Computed values

Within r²SCAN with the gap of HSE06, with independent particles, Pb3TiO5 (P21) is found to have a highest principal refractive index n_max (λ → ∞) of 2.25 and a single-oscillator energy E0 of 6.8 eV.

Within r²SCAN with the gap of HSE06, with independent particles, Li3MoN3 (Cmc21) is found to have a highest principal refractive index n_max (λ → ∞) of 2.39 and a single-oscillator energy E0 of 6.0 eV.

rhombohedral InScTe₃ (#160) (gap: own) was studied in r²SCAN, with independent particles, where its highest principal refractive index n_max (λ → ∞) equals 3.22 and its single-oscillator energy E0 equals 3.0 eV.

Within r²SCAN with the gap of HSE06, with independent particles, trigonal Ti₂Pb₂K₂O₇ (#147) is found to have a highest principal refractive index n_max (λ → ∞) of 1.96 and a single-oscillator energy E0 of 7.5 eV.